Computed values

At the GGA-PBEsol level, Ag2Al2SO3 [Pc] shows a computed band gap of 0.8 eV. According to HSE, CaMg5Se6 [C2/m] (under an applied pressure of 8 GPa) has a computed band gap of 3.2 eV. At the GFN1-xTB (tight binding) level, BP [R-3m] shows a computed band gap of 1.3 eV. Experimentally, BP (adamantine, F-43m) has a band gap of 2.0 eV (300 K). At the HSE level, MgBe3S2Te2 [R3m] shows a computed band gap of 1.3 eV. According to r²SCAN, Ca3ZnO4 [I4/mmm] has a computed band gap of 3.3 eV. At the GGA-PBEsol level, SnCdZnO3 [P-3m1] shows a computed band gap of 0.0 eV. According to r2SCAN+D3(BJ)-ATM, La2LuScO6 [P2_1/c] has a computed band gap of 4.5 eV. At the HSE level, Sr4SnTe5 [I4/mmm] (+1.5% axial strain along [001] at fixed cross-section) shows a computed band gap of 1.2 eV.